Computed values

TlCaBr3 (Pnma) by r2SCAN meta-GGA -> magnetic moment 0.0 μB per atom
monoclinic NaCr₅S₈ (P2/m, no. 10) by HSE06 hybrid DFT -> spin-alignment-induced bandgap narrowing in HSE06 0.39 eV, FM-state bandgap (HSE06) 1.16 eV
rhombohedral BaSc₂ZrSe₆ (R3̄, no. 148) by a fit to the RPA's screening (on r2SCAN's bands) -> range-separation parameter μ 1.17 Å⁻¹
LaYS4 (Aea2) by r2SCAN+rVV10 -> ρ 4.69 g cm⁻³, atomization energy per atom 5.49 eV atom⁻¹, density of states at the Fermi level 0.04 per eV per atom
cubic LiRh₂Al (Fm3̄m, no. 225) by r2SCAN meta-GGA -> bulk modulus 165 GPa, shear modulus 77 GPa, modulus of elasticity 200 GPa
tetragonal Mo₂BH (I4/mcm, no. 140) by r2SCAN meta-GGA -> computed energy gap 0.0 eV
trigonal ThIrBr (P3̄m1, no. 164) by r2SCAN+rVV10 -> cell volume per atom 28 Å3/atom
orthorhombic Rb₂CuP (Cmcm, no. 63) by DFT (PBE) -> magnetic moment 0.0 μB per atom
monoclinic Er₂CoGe₂ (C2/m, no. 12) by r2SCAN meta-GGA -> first-step gravimetric O₂ capacity 2.2 %
triclinic NaMoO₂ (P1̄, no. 2) by r2SCAN+rVV10 -> E_form -2.0 eV atom⁻¹
tetragonal La₃V₂N₆ (I4/mmm, no. 139), nonmagnetic calculation by r2SCAN meta-GGA -> E_form -1.5 eV atom⁻¹
KCuHg2I6 (C2) by r2SCAN+rVV10 -> cell volume per atom 41 Å3/atom